Simulation summary

tetragonal ordered Cd₀.₈Zn₀.₂Te [No. 82]; DFT (r2SCAN); r2SCAN electronic dielectric constant 7.58